Calculations on Nb6BiSb (Pm-3) with r²SCAN yield a density of states within about 0.4 eV of the Fermi level of 0.611 states/eV per atom, a shear modulus (Hill average) of 80.16 GPa, a Young's modulus (Hill average) of 208.6 GPa, a highest zone-centre vibration of the computed cell of 236.1 cm⁻¹, an energy of mixing from Nb3Sb and Nb3Bi in the Pm-3n structure of 2.750 meV/atom and a Poisson's ratio (Hill average) of 0.301.

Calculations on pyrite-type TiO2 (Pa-3) with r²SCAN yield a formation energy of -3.11 eV/atom. In the lab, TiO2 (phase not stated) shows a formation enthalpy of -944.7 kJ/mol, or -3.264 eV/atom (298 K).

Calculations on Al2TiSi2 (P-3m1) (using the ScAl2Si2 cell parameters) with r²SCAN yield a density of states within about 0.2 eV of the Fermi level of 0.491 states/eV per atom, a Drude plasma energy (mean over directions) of 2.463 eV, a Drude plasma energy (in the basal plane) of 2.734 eV, a Drude plasma energy (along c) of 1.800 eV, a resistivity times mean free path, ρλ (mean over directions) of 28.45 10⁻¹⁶ Ω m² and a resistivity times mean free path, ρλ (in the basal plane) of 24.37 10⁻¹⁶ Ω m².

With MACE-MPA-0 (machine-learned potential), we obtain for Cd3Mg3Se2Te4 (P3m1) ((0001)-plane biaxial strain: +0.5%) an energy relative to the unstrained cell of 0.327 meV/atom and a mean in-plane stress, positive in tension of 0.312 GPa.

Calculations on lithium monoboride (P63/mmc) with SOGGA yield a density of states within about 0.2 eV of the Fermi level of 0.162 states/eV per atom and a mean Fermi velocity of 5.616 10⁵ m/s.

Calculations on Cd2Ag3 (Immm) with HSE06 yield a density of states within about 0.2 eV of the Fermi level of 0.236 states/eV per atom.

Calculations on Sr2As2O2S3 (C2/m) with r2SCAN+rVV10 yield a volume of 19.9 Å³/atom.

With GGA-PBEsol, we obtain for SnAg2BeTe3Se (P1) a lowest optical phonon at the zone centre (negative if imaginary) of 30.48 cm⁻¹.